DFT results

Crystal, Symmetry, System, Functional, Remark, Result
Ni2IrHf5, "Fmmm, no. 69", "neutral Ni-on-Hf antisite defect (Ni_Hf) (15-fold site), 32 atoms per supercell", DFT-PBEsol, -, DOS near EF (about ±0.4 eV) 0.966 states/eV per atom
PtVSe4, -, isolated sheet, HSEsol, doubtful, ionization energy 5.7 eV